DFT results

Task: estimate the PBEsol result for Lu2SSe2 [Immm] (uniaxial [001] strain of -2%).
Answer: computed electronic band gap 0.67 eV

Q: What does HSE06+D3(BJ) give for C5H13N3O3 [P-1] (-2% biaxial strain in the (001) plane)?
A: The computed electronic band gap is 5.75 eV.

Task: estimate the HISS result for Pd2NiSn4 [R-3m].
Answer: computed electronic band gap 0.00 eV

Task: estimate the HSE06 result for AgPtB [P-3m1] (uniaxial [11-20] strain of -2%).
Answer: computed electronic band gap 0.00 eV

Q: What does vdW-DF3-opt1 give for C2H4P4 [Cc]?
A: The computed electronic band gap is 2.33 eV.

Q: What does HSE06+D3(BJ) give for NbSn3Se7Te [P3m1]?
A: The computed electronic band gap is 0.00 eV.

Q: What does PBEsol give for SnGe5Se5Te [P3m1]?
A: The computed electronic band gap is 0.29 eV.

Q: What does TM give for Co2Pt3Pd2 [C2/m] (↑↓↑↓ spin stacking of (010) planes)?
A: The computed electronic band gap is 0.00 eV.

Task: estimate the HSE06 result for stannite CuMn2InSe4 (uniaxial [110] strain of +0.5%).
Answer: computed electronic band gap 1.89 eV

Task: estimate the WC result for Sn2Cr3Se8 [C2/m].
Answer: computed electronic band gap 0.00 eV

Task: estimate the BEEF-vdW result for Sb2Ga2PAs3 [F-43m].
Answer: computed electronic band gap 0.00 eV

Task: estimate the r2SCAN result for PbAl2ZrO6 [R32].
Answer: computed electronic band gap 2.44 eV